Simulation summary

## NbWS2Se2 in P3m1, neutral Se vacancy (next to 3 W), 24-atom cell
optB88-vdW results
electronic DOS in a window of about ±0.4 eV centered on the Fermi energy: 0.456 states/eV per atom

## W3VS8 in Pmm2, no. 25, neutral vanadium antisite on the W site (site 2 of 3), supercell of 24 atoms
PBE+D3(BJ) results
average outward displacement of the defect's nearest neighbors: -0.052 Å
displacement d_max of the most displaced host atom: 0.053 Å

## GaAlNP(11-20) slab in R3m, no. 160, 5.2 Å thin film
GGA-PBE results
average nearest-neighbour interatomic distance: 1.930 Å
vertical distance between the film's topmost and bottommost nuclei: 4.173 Å
shortest interatomic distance d_min: 1.726 Å

## CoNiB2 in Pmn2_1, no. 31
r2SCAN+rVV10 results
total density of states (TDOS) at E_F: 0.388 states/eV per atom

## LiAg2Cd(1 1 0) slab in Fm-3m, no. 225, 11.7 Å thin film
GGA-PBE results
work function Φ: 4.01 eV

## MoAsP in Cm, no. 8
GGA-PBEsol results
cell volume per atom: 15.5 Å³ per atom

## Rh2O3(0001) slab in R-3c, no. 167, 6.9 Å thin film
LDA results
remark: doubtful: it includes the strain energy of another functional's geometry
E_surf: 1.83 J m⁻²

## VCl3, Mg incorporated on the vanadium sublattice in a sheet, 25% Mg doping
GGA-PBEsol results
work function Φ: 6.10 eV

## Co(1 1 0) slab in Fm-3m, no. 225, 13.7 Å thin film
GGA-PBEsol results
magnetic moment per atom: 1.70 μB per atom

## In2TeSe, (110) film, about 9 Å thick ({100} on the underlying cubic axes), with Mn for the outermost In
GGA-PBE results
electronic DOS in a window of about ±0.2 eV centered on the Fermi energy: 0.433 states/eV per atom
spin polarization near E_F: -28.56 %
maximum local spin moment: 4.414 μB

## MgSnZn4O6 in Cm
GGA-PBE results
average nearest-neighbor distance around Mg (CN = 4): 2.010 Å
average nearest-neighbor distance around Sn (CN = 4): 2.293 Å

## Fe3Co(0 1 0) slab in Cmmm, no. 65, 8.1 Å thin film
GGA-PBE results
work function Φ: 4.83 eV